Simulation summary

K2TlAlF6 (R-3) by r2SCAN meta-GGA => E(VB) − E(VB−1) 1.18 eV
SrAu2P4 (Fddd) by r2SCAN meta-GGA => E(VB) − E(VB−1) 1.25 eV
monoclinic Cs2KO3Tl (No. 12) by r2SCAN+rVV10 => E(VB) − E(VB−1) 0.00 eV
triclinic C15H15Cl2N3O4 (No. 2) by r2SCAN+rVV10 => E(VB) − E(VB−1) 0.02 eV
orthorhombic ClFO2S (No. 29) by r2SCAN+rVV10 => E(VB) − E(VB−1) 0.00 eV
orthorhombic CdF7HfRb (No. 63) by r2SCAN meta-GGA => E(VB) − E(VB−1) 0.00 eV
cubic Ba2H6Ru (No. 225) by r2SCAN meta-GGA => E(VB) − E(VB−1) 0.00 eV
trigonal AcIO6Zn (No. 149) by r2SCAN meta-GGA => E(VB) − E(VB−1) 0.00 eV
tetragonal zinc cadmium selenocyanate (No. 82) by r2SCAN meta-GGA => E(VB) − E(VB−1) 0.01 eV
monoclinic C6H13NO4 (No. 13) by r2SCAN+rVV10 => E(VB) − E(VB−1) 0.28 eV
trigonal F9Hg2Tl3Zn (No. 164) by r2SCAN meta-GGA => E(VB) − E(VB−1) 0.00 eV
monoclinic As3Ba2BrO6 (No. 11) by r2SCAN meta-GGA => E(VB) − E(VB−1) 0.06 eV